First-principles data

At the r2SCAN on HSE06 geometries level, the point defect Ptᵢ in 4H-silicon carbide (4H polytype, charge -1, spin 1/2, about C1 symmetry, nucleus: Si with 2 C at 1.81 to 1.85 Å, 1 Pt at 2.13 Å and 2 Si at 2.54 to 2.57 Å, with the most spin) (remark: the isotropic part lacks core polarization) shows a ²⁹Si Fermi contact term of -335 MHz and a silicon-29 dipolar hyperfine coupling constant (A∥ − A_iso)/2 of -42.1 MHz. According to DD-PBE0 on HSE06 geometries, Cuᵢ-Sn_Si in diamond cubic silicon (Fd-3m, cubic) (charge 0, spin 1/2, about C2v symmetry, nucleus: Si with 3 Si at 2.34 to 2.37 Å, 1 Cu at 2.44 Å and 1 Sn at 2.59 Å, 2.44 Å from the atom with the most spin, mean of 2 alike) (remark: probably depends on the cell's size; the isotropic part lacks core polarization) has a ²⁹Si Fermi contact term of -29.6 MHz and a silicon-29 dipolar hyperfine coupling constant (A∥ − A_iso)/2 of 0.24 MHz.